Simulation summary

Q: What does r2SCAN meta-GGA give for Ag<sub>3</sub>ThO<sub>4</sub> (Pm-3n)?
A: The E<sub>f</sub> is -1.28 eV atom⁻¹.

Q: What does r2SCAN meta-GGA give for Ca4Bi2O (Pnma)?
A: The E<sub>f</sub> is -1.69 eV atom⁻¹.

Task: estimate the r2SCAN meta-GGA result for Cs<sub>4</sub>KSnWO<sub>3</sub>F<sub>9</sub> (Pm).
Answer: E<sub>f</sub> -2.88 eV atom⁻¹

Q: What does r²SCAN+rVV10 give for Na2ZnSiO4 (Pc)?
A: The E<sub>f</sub> is -2.37 eV atom⁻¹.

Task: estimate the r2SCAN meta-GGA result for calciborite (calcium metaborate) (Pccn).
Answer: E<sub>f</sub> -2.93 eV atom⁻¹
In the lab, CaB2O4 (Pbcn) shows a formation enthalpy of -2030.9 kJ/mol, or -3.007 eV/atom (single crystal, 298 K).

Task: estimate the r2SCAN meta-GGA result for Cu2Se (C2/c).
Answer: E<sub>f</sub> -0.02 eV atom⁻¹
Measurements on Cu2Se (phase not stated) find a formation enthalpy of -59.4 kJ/mol (298 K).

Task: estimate the r²SCAN+rVV10 result for PbIn<sub>4</sub>Te<sub>3</sub> (I4/mcm).
Answer: E<sub>f</sub> -0.27 eV atom⁻¹

Task: estimate the r²SCAN+rVV10 result for Ti14V8SiCH3Se42 (P3).
Answer: E<sub>f</sub> -1.06 eV atom⁻¹

Task: estimate the r²SCAN+rVV10 result for LaTa<sub>3</sub>W<sub>2</sub>MoS<sub>12</sub> (P-1).
Answer: E<sub>f</sub> -1.27 eV atom⁻¹

Q: What does DFT (PBEsol) give for Zr<sub>2</sub>Ta<sub>3</sub>C<sub>4</sub>Bi<sub>2</sub> (P-3m1)?
A: The E<sub>f</sub> is -0.65 eV atom⁻¹.

Task: estimate the r2SCAN meta-GGA result for Sc<sub>3</sub>Cu<sub>11</sub> (Immm).
Answer: E<sub>f</sub> -0.14 eV atom⁻¹

Task: estimate the r²SCAN+rVV10 result for VW<sub>6</sub>MnZn<sub>8</sub>Al<sub>16</sub> (P2/m).
Answer: E<sub>f</sub> -0.15 eV atom⁻¹

Q: What does r2SCAN meta-GGA give for MgHf<sub>8</sub>N<sub>8</sub>Cl<sub>8</sub> (R-3)?
A: The E<sub>f</sub> is -1.79 eV atom⁻¹.

Q: What does HSE06 hybrid DFT give for BaSr<sub>2</sub>BiI<sub>3</sub> (P4/mmm)?
A: The E<sub>f</sub> is -1.66 eV atom⁻¹.

Task: estimate the r2SCAN meta-GGA result for Al<sub>7</sub>O<sub>9</sub> (P-3).
Answer: E<sub>f</sub> -2.98 eV atom⁻¹

Task: estimate the r2SCAN meta-GGA result for Ta<sub>8</sub>Sn<sub>3</sub>N<sub>4</sub> (P-3).
Answer: E<sub>f</sub> -0.56 eV atom⁻¹

Q: What does r²SCAN+rVV10 give for Ca<sub>2</sub>LaRu<sub>2</sub>O<sub>7</sub> (Cmc2<sub>1</sub>)?
A: The E<sub>f</sub> is -2.44 eV atom⁻¹.

Q: What does r2SCAN meta-GGA give for BiAlO<sub>3</sub> (R-3)?
A: The E<sub>f</sub> is -2.27 eV atom⁻¹.

Q: What does r2SCAN meta-GGA give for Hf10TaNbSi20As4 (P-1)?
A: The E<sub>f</sub> is -0.60 eV atom⁻¹.

Q: What does r2SCAN meta-GGA give for TiGeSi (Fdd2)?
A: The E<sub>f</sub> is -0.43 eV atom⁻¹.

Q: What does r²SCAN+rVV10 give for Na3LuY2(P2S6)3 (P1)?
A: The E<sub>f</sub> is -1.05 eV atom⁻¹.

Q: What does r2SCAN meta-GGA give for InPaN<sub>2</sub> (R3m)?
A: The E<sub>f</sub> is -1.02 eV atom⁻¹.

Task: estimate the r²SCAN+rVV10 result for NaSiB<sub>3</sub> (R-3m).
Answer: E<sub>f</sub> -0.16 eV atom⁻¹

Task: estimate the r2SCAN meta-GGA result for KCa<sub>2</sub>Nb<sub>3</sub>O<sub>10</sub> (potassium calcium niobate) (P2<sub>1</sub>).
Answer: E<sub>f</sub> -3.05 eV atom⁻¹